[PBEsol on r2SCAN+rVV10 geometries] rutile TiO2 with 2 Sc for Ti and 1 O vacancy in 12 formula units, lowest arrangement found, stress-free, space group Pm, the ideal rutile cell's axes a ≤ b (remark: this method missed its lab check; the rutile cell can't hold a distortion that may lower it): optical dielectric constant along the a axis = 6.22, clamped-ion permittivity along the b axis = 6.22, high-frequency dielectric constant along c = 6.99
[PBEsol on r2SCAN+rVV10 geometries] SrTiO3 (perovskite, 4 f.u. cell, 1 Zr in place of Ti), (001) film clamped to the lattice of SrVO3, space group P4, pseudocubic axes a ≤ b (remark: this method missed its lab check; for one orientation of the dopants): optical dielectric constant along the a axis = 5.74, clamped-ion permittivity along the b axis = 5.74, high-frequency dielectric constant along c = 5.30
[r2SCAN+rVV10] rutile TiO2 with 2 Ti replaced by Ga and 1 oxygen vacancy in a supercell of 8 formula units, lowest arrangement found, (001) film at 0% biaxial strain, space group Cm, the ideal rutile cell's axes a ≤ b (remark: not checked against measurements; from finite fields, so perhaps 2-3% low): optical dielectric constant along the a axis = 5.36, clamped-ion permittivity along the b axis = 5.36, high-frequency dielectric constant along c = 6.17
[PBEsol on r2SCAN+rVV10 geometries] (Bi, H) co-doped rutile TiO2 (1 Ti-site Bi and 1 interstitial H in 8 f.u.), lowest arrangement found, stress-free, space group P1, the ideal rutile cell's axes a ≤ b (remark: this method missed its lab check): optical dielectric constant along the a axis = 6.57, clamped-ion permittivity along the b axis = 6.69, high-frequency dielectric constant along c = 7.75
[DFT-LDA] BaTiO3 (perovskite, 8 f.u. cell, 3 Sn in place of Ti), one quasi-random cell, stress-free, space group Cm, pseudocubic axes a ≤ b ≤ c (remark: the same calculation in PBEsol on the r2SCAN+rVV10 structure missed its lab check): optical dielectric constant along the a axis = 5.38, clamped-ion permittivity along the b axis = 5.37, high-frequency dielectric constant along c = 5.37
[r2SCAN+rVV10] rutile TiO2 with 2 Ti replaced by Y and 1 oxygen vacancy in a supercell of 8 formula units, lowest arrangement found, (110) film clamped to the lattice of RuO2, space group Cm, the ideal rutile cell's axes a ≤ b (remark: not checked against measurements; the rutile cell is partly reconstructed; for one orientation of the dopants; from finite fields, so perhaps 2-3% low): optical dielectric constant along the a axis = 4.71, clamped-ion permittivity along the b axis = 4.99, high-frequency dielectric constant along c = 5.36
[DFT-LDA] Ruddlesden-Popper Ca2ZrO4, (001) film at +2% biaxial strain, space group Pbca, the ideal Ruddlesden-Popper cell's axes a ≤ b (remark: the same calculation in PBEsol on the r2SCAN+rVV10 structure missed its lab check): optical dielectric constant along the a axis = 4.23, clamped-ion permittivity along the b axis = 4.23, high-frequency dielectric constant along c = 4.08
[DFT (PBEsol)] perovskite LaScO3, (001) film at +2% biaxial strain, space group P21/m, pseudocubic axes a ≤ b (remark: the same calculation in PBEsol on the r2SCAN+rVV10 structure missed its lab check): optical dielectric constant along the a axis = 5.11, clamped-ion permittivity along the b axis = 4.94, high-frequency dielectric constant along c = 5.12